Q: What does DFT-PBEsol give for AgZn2AlSe3S in Cm?
A: The polycrystalline longitudinal sound velocity is 4.471 km s⁻¹, the v_t (polycrystal) is 2.223 km s⁻¹ and the Θ_D (elastic) is 263.8 K.